Calculated properties

Q: What does DFT (r2SCAN) give for the (100) face of MgInGaTe4 in I-4, no. 82?
A: The ionization potential is 5.60 eV.

Task: estimate the r2SCAN+rVV10 result for the (001) surface of Sr3Ge2O7 in P21/m.
Answer: ionization potential 3.25 eV

Q: What does r2SCAN+rVV10 give for the (010) face of Hg3TeS2 in Cc, no. 9?
A: The ionization potential is 5.42 eV.

Task: estimate the DFT (r2SCAN) result for the (021) surface of Sc3BO6 in Pnma.
Answer: ionization potential 7.08 eV